1. YSc4AlN6 (Pmm2), neutral Y vacancy, 48-atom cell, from the pure elements: PET-OMat-S (machine-learned potential) formation energy 7.90 eV
2. Ba4Bi2O (P21/m), neutral vacancy on the Bi sublattice (V(Bi)) (8-fold site), 28 atoms per supercell: r2SCAN+D3(BJ) (remark: doubtful: the result may have an error that comes from the set-up or the analysis) largest spin moment on one atom 0.024 μB
3. Sc6Pd5In (C2/m), neutral Sc vacancy (next to 1 In, 7 Pd and 6 Sc), 24-atom cell, from the pure elements: PBEsol formation energy 1.69 eV
4. chromium diboride (P63/mmc): HSE06 density of states within about 0.4 eV of the Fermi level 0.223 states/eV per atom
5. (11-20) Co2Pd2Ni surface (R3m), t_film = 7.8 Å: HSE12s (remark: doubtful: the run may have ended in a false, metastable or unconverged electronic or spin state) magnetic moment 1.12 μB/atom
6. Zr2CoAl8 (P4/mmm), neutral vacancy on the Al sublattice (V(Al)) (site 3 of 3), 33-atom supercell, elemental reference states: HSE06 (remark: doubtful: it includes the strain energy of another functional's geometry) formation energy 1.97 eV
7. Hf3Co2Cu (P4/mmm): r²SCAN density of states within about 0.2 eV of the Fermi level 0.797 states/eV per atom
8. Fe2CoPd9 (P4/mmm), Pt substitutional on Pd (Pt(Pd)) (site 1 of 4), 1 in every 36 substituted: PBEsol substitution energy -0.18 eV
9. TlCu2InCl6 (R-3), Cd substitutional on In (Cd(In)), 1 in every 4 substituted: r²SCAN lattice constant a 6.691 Å, lattice constant c 21.55 Å, mean distance from the doped site to its 6 nearest neighbours 2.623 Å, change in volume per atom 0.512 %
10. (110) Rh3Ni7 surface (C2/m), t_film = 13.8 Å: r²SCAN calculated band gap 0.00 eV
11. CsRbLi2Br4 (Amm2), I substitutional on Br (I(Br)) (site 2 of 3), 1 in every 16 substituted: HSE06 lattice constant a 7.808 Å, lattice constant b 4.473 Å, lattice constant c 15.66 Å, mean distance from the doped site to its 2 nearest neighbours 2.833 Å, change in volume per atom 1.413 %
12. Pd6Ag5Bi (Cmmm), (010) surface, 6.2 Å film: PBEsol work function 4.95 eV